A Cs$_{\mathrm{K}}$ center (12-fold site) in K8 Na3 Tl13 (R$\bar{3}$m, no. 166) (1 in 8) was studied in r²SCAN+SOC, where its N(E) within ~0.4 eV of E$_F$ equals 0.334 states/eV per atom.
A (0 1 0) slab of Ge1 V5 (Cmmm, no. 65) (18.4 Å film) was studied in hybrid DFT (HSE06), where its N(E) within ~0.2 eV of E$_F$ equals 0.548 states/eV per atom.
The (11-20) surface of CuSnSb (P3m1) (4.0 Å film) was studied in DFT (r2SCAN), where its E$_{vac}$ − E$_F$ equals 5.02 eV.
Within DFT (r2SCAN), Ta substituting for V in TiVPt6 (P4/mmm) (1 in 4) is found to have a N(E) within ~0.4 eV of E$_F$ of 0.540 states/eV per atom, a spin polarization P close to the Fermi level of 40.41 %, a net spin magnetic moment per cell of 5.616 Bohr magnetons and a maximum spin magnetic moment on a single atom of 1.925 Bohr magnetons.
Within PET-OMAD-S (machine-learned potential), Al1 In4 Ti5 (P4/mmm, no. 123) is found to have an atomic volume of 17.9 Å3/atom.
Fe3 Sb2 Ti2 (R3m, no. 160) was studied in r²SCAN+rVV10 (remark: doubtful), where its average electron effective mass equals 3.38 m0.
A neutral O vacancy (2-fold site) in K2Pb2Ge2O7 (P-3) (26-atom cell, from the pure elements) was studied in WC (remark: doubtful: it includes the strain energy of another functional's geometry), where its defect formation energy equals 3.25 eV.
A Pt$_{\mathrm{Ir}}$ center in Ir1 Mg6 Zn1 (I4/mmm, no. 139) (11.1% Pt) was studied in DFT (r2SCAN), where its unit-cell parameter a equals 4.536 Å, its lattice parameter c equals 14.59 Å, its average distance from the dopant site to its 8 nearest neighbors equals 2.739 Å and its change in cell volume per atom equals 0.328 %.
Within DFT (PBEsol), an Al$_{\mathrm{As}}^{0}$ center in Al4 As1 In1 Sb4 (R3m, no. 160) (70-atom cell) (remark: doubtful: the moment doesn't fit the electron count, so bands are partly filled on this k-mesh) is found to have a net spin magnetic moment per cell of 0.999 Bohr magnetons and a maximum spin magnetic moment on a single atom of 0.143 Bohr magnetons.
Within DFT (PBEsol), a Ca$_{\mathrm{Na}}$ center in α-Na$_2$UO$_4$ (1 in 8) is found to have a unit-cell parameter a of 5.698 Å, a lattice parameter b of 9.752 Å, a lattice parameter c of 3.491 Å, an average distance from the dopant site to its 7 nearest neighbors of 2.418 Å and a change in cell volume per atom of 0.087 %.
Cs6 K1 Na1 S4 (I$\bar{4}$2m, no. 121) was studied in DFT (r2SCAN), where its atomic volume equals 41.8 Å3/atom.
Ba1 Br5 Cs1 Li2 (P4/mmm, no. 123) was studied in hybrid DFT (HSE06), where its calculated largest energy gap near the Fermi level equals 5.407 eV and its calculated gap between the highest occupied and lowest unoccupied levels equals 5.407 eV.
A two-dimensional (2D) nanosheet of Pt4 S5 Te3 (Pm, no. 6) (1 layer) was studied in HSE06+D3(BJ), where its calculated minimum direct band gap equals 1.492 eV.
A Se$_{\mathrm{Ta}}$ center (site 2 of 2) in 6R-TaS$_2$ (R3m, no. 160) (1 in 8) was studied in TM, where its N(E) within ~0.4 eV of E$_F$ equals 0.405 states/eV per atom.
A S$_{\mathrm{O}}$ center (site 2 of 2) in K1 Nb2 O6 Sr1 (Cmmm, no. 65) (1 in 18) was studied in DFT (r2SCAN), where its unit-cell parameter a equals 8.387 Å, its lattice parameter b equals 8.024 Å, its lattice parameter c equals 4.007 Å, its average distance from the dopant site to its 2 nearest neighbors equals 2.282 Å and its change in cell volume per atom equals 4.109 %.
Within r²SCAN+D3(BJ)-ATM, a (1 1 0) slab of Ru2 Ti3 (P4/mmm, no. 123) (4.3 Å film) is found to have an E$_{vac}$ − E$_F$ of 4.21 eV.